Calculated properties

Q: What does optB88-vdW//rev-vdW-DF2 give for cyclopentadiene dehydrogenation (CpH* → (Cp)* + H*) on Ru(10-15) (remark: not checked against measurements)?
A: The ΔE_rxn (species adsorbed separately) is -0.41 eV.

Q: What does RPBE//rev-vdW-DF2 give for the surface reaction HBr_ad → Br_ad + H_ad on Mo(110) in the presence of 8.0 preadsorbed N per nm² (lateral cell area: 1.12 nm²) (remark: not checked against measurements)?
A: The ΔE_rxn (species adsorbed separately) is -0.82 eV.

Task: estimate the rev-vdW-DF2//r2SCAN+rVV10 result for the reaction Ru(tmm)(CO)3 → Ru(tmm)(CO)2* + CO (Ru(tmm)(CO)3 = tricarbonyl(trimethylenemethane)ruthenium) on amorphous MoO3 with 4.1 OH per nm² (a model of molybdenum's native oxide) (1.46 nm² cell) (remark: not checked against measurements; may be too low, as electrons probably enter the slab's coarsely sampled conduction band; one patch of a glass that a learned potential made).
Answer: energy of the adsorbed products relative to the separated reactants 0.81 eV, energy of the separated products relative to the separated reactants 0.94 eV, E(separated products) − E(separated reactants), with the surface annealed 0.84 eV and by-product desorption energy 0.14 eV

Task: estimate the ωB97M-V//r2SCAN+rVV10 result for the reaction O-H* + Ru(cymene)(chd) → O-Ru(chd)(cymene·H)* (Ru(cymene)(chd) = (1,3-cyclohexadiene)(p-cymene)ruthenium) at a full inhibitor layer of bis(dimethylamino)dimethylsilane (bound by SiMe2(NMe2)2 + H* → SiC4H12N* + C2H7N; 2.1 per nm²) on a-SiO2 slab with 4.1 surface OH per nm² (slab cell with a surface area of 1.45 nm²) (remark: not checked against measurements; one patch of a glass that a learned potential made; the slab has a lower form).
Answer: energy of the adsorbed products relative to the separated reactants 0.70 eV

Task: estimate the rev-vdW-DF2 result for the reaction Al(N(CH3)2)(CH3)* → Al(N(CH3)2)* + CH3* on Al/Sc-terminated Al3Sc(111) (remark: this method puts whole depositions too far uphill).
Answer: ΔE_rxn (species adsorbed separately) 0.64 eV

Task: estimate the r2SCAN+rVV10//rev-vdW-DF2 result for the H-transfer step from adsorbed CH3CH2C(O)CHCCHC to the Ir(211) surface, CH3CH2C(O)CHCCHC* → CH3CH2C(O)CHCCC* + H* (remark: not checked against measurements).
Answer: ΔE_rxn (species adsorbed separately) 0.19 eV

Task: estimate the optB88-vdW//r2SCAN+rVV10 result for the reaction [C4H4N]* + HfCl4 → Cl* + [C4H4N]HfCl3 at a full inhibitor layer of pyrrole (bound by pyrrole + OH* → C4H4N* + H2O; 3.3 per nm²), less one molecule per cell, on a-HfO2 slab with 6.7 surface OH per nm² (slab cell with a surface area of 1.19 nm²) (remark: not checked against measurements; in the adsorbed product the ligand only bridges to the surface; one patch of a glass that a learned potential made).
Answer: energy of the adsorbed products relative to the separated reactants -1.06 eV

Q: What does rev-vdW-DF2//r2SCAN+rVV10 give for the reaction [C4H10O3P]* + Ru(tmm)(CO)3 → [C4H10O3P]Ru(tmm)(CO)2* + CO (Ru(tmm)(CO)3 = tricarbonyl(trimethylenemethane)ruthenium) at a full inhibitor layer of butylphosphonic acid (bound by BuPO3H2 + H* → PC4H10O3* + H2; 5.1 per nm²), less one molecule per cell, on Si(100) (2×1) reconstructed surface with every dimer atom capped by one H (slab cell with a surface area of 1.18 nm²) (remark: not checked against measurements)?
A: The energy of the adsorbed products relative to the separated reactants is 2.00 eV and the energy of the separated products relative to the separated reactants is 1.63 eV.

Task: estimate the optB88-vdW//rev-vdW-DF2 result for bond cleavage in adsorbed SiClN(CH3)2 yielding SiN(CH3)2* + Cl* on the Mo/Si termination of tetragonal MoSi2(110) (remark: not checked against measurements).
Answer: ΔE_rxn (species adsorbed separately) -0.08 eV

Q: What does ωB97M-V//r2SCAN+rVV10 give for the reaction O-H* + MoO2Br2 → O-MoOBr2(OH)* on a-TiO2 slab with 4.1 surface OH per nm² (slab cell with a surface area of 1.46 nm²) (remark: not checked against measurements; one patch of a glass that a learned potential made)?
A: The energy of the adsorbed products relative to the separated reactants is -1.15 eV.

Q: What does rev-vdW-DF2//r2SCAN+rVV10 give for the reaction Mo(PhEt)2 → C16H19Mo* + H* (by C-H scission; Mo(PhEt)2 = bis(ethylbenzene)molybdenum) at a full inhibitor layer of acetic acid (bound by AcOH → C2H3O2* + ½ H2; 7.4 per nm²), less one molecule per cell, on clean W(110) (slab cell with a surface area of 1.48 nm²) (remark: not checked against measurements)?
A: The energy of the adsorbed products relative to the separated reactants is 1.29 eV.

Task: estimate the rev-vdW-DF2 result for the reaction BBB* → B2* + B* on Al/Ni-terminated NiAl(110) (remark: not checked against measurements; the surface itself rearranges).
Answer: ΔE_rxn (species adsorbed separately) 0.08 eV

Task: estimate the RPBE//rev-vdW-DF2 result for SiH2OC(CH3)(CHC(CH3)(O))* → acac* + SiH2* on Rh(211) (acac: acetylacetonate) (remark: not checked against measurements).
Answer: ΔE_rxn (species adsorbed separately) -0.19 eV

Task: estimate the rev-vdW-DF2//r2SCAN+rVV10 result for the reaction BH2* → BH* + H* (decomposition of an adsorbed fragment; the group's H moves to a surface Si atom that is three or more bonds from its site, and its B atom bonds to a surface Ge atom that is bonded to its site) at the two atoms of one dimer (Ge-BH2 and Ge-H) on otherwise clean Si(001)-(2×1) surface (lateral cell area of 2.36 nm²) (remark: not checked against measurements; the surface rearranged as it relaxed).
Answer: reaction energy to the product at the most stable site found -0.81 eV

Q: What does r2SCAN+rVV10//rev-vdW-DF2 give for *AlH(CH3)F → *AlH(CH3) + *F on the Al/Rh-terminated RhAl(110) facet (remark: this method puts whole depositions too far uphill; a bond is so stretched that an adsorbate may be little more than its pieces)?
A: The ΔE_rxn (species adsorbed separately) is 0.83 eV.

Q: What does HSE06-D3(BJ)//r2SCAN+rVV10 give for the reaction O-H* + WCl5 → O-WCl4* + HCl at a full inhibitor layer of acetylacetone (enol) (bound by Hacac + OH* → C5H7O2* + H2O; 3.6 per nm²), less one molecule per cell, on a-Al2O3 slab with 7.2 surface OH per nm² (slab cell with a surface area of 1.11 nm²) (remark: not checked against measurements; a product has no bond to the surface, and might desorb; a surface atom is drawn up, over an unknown barrier; one patch of a glass that a learned potential made; the slab has a lower form)?
A: The energy of the adsorbed products relative to the separated reactants is -2.11 eV and the energy of the separated products relative to the separated reactants is -1.72 eV.

Task: estimate the r2SCAN+rVV10 result for the reaction MoO2Cl2 → MoO2Cl* + Cl* at a full inhibitor layer of trimethoxy(propyl)silane (bound by Si(nPr)(OMe)3 → SiC5H13O2* + CH3O*; 1.3 per nm²), less one molecule per cell, on bare C54-TiSi2(001) (1.57 nm² cell) (remark: not checked against measurements; other bonds change too; the inhibitors move aside, over an unknown barrier; the slab has a lower form).
Answer: energy of the adsorbed products relative to the separated reactants -6.21 eV

Q: What does optB88-vdW//rev-vdW-DF2 give for the elementary step *H2 + *Cl → *HCl + *H on the Si-terminated (011) surface of IrSi (lattice parameters b < a < c) (remark: not checked against measurements)?
A: The ΔE_rxn (species adsorbed separately) is 0.82 eV.

Q: What does rev-vdW-DF2 on r2SCAN+rVV10 geometries give for the reaction Si-Si + HF → Si-F + H-Si of one molecule with one Si-Si bond in Si40O70 model of amorphous SiOₓ with x = 1.75 (scission of a representative 2.38 Å Si–Si bond, attacked end attached to 3 O and 1 Si, leaving end to 3 O and 1 Si at 109°, 110° and 117° relative to the scissile bond) (remark: the same calculation in r2SCAN+rVV10 missed its lab check on reaction energies; the glass is a bond-switching model)?
A: The E(product) − E(empty glass) − E(free molecule) is -0.88 eV.

Q: What does rev-vdW-DF2 give for *AlH3Cl → *AlH2Cl + *H on theta-CuAl2(001) (Al-terminated) (remark: this method puts whole depositions too far uphill)?
A: The ΔE_rxn (species adsorbed separately) is 0.28 eV.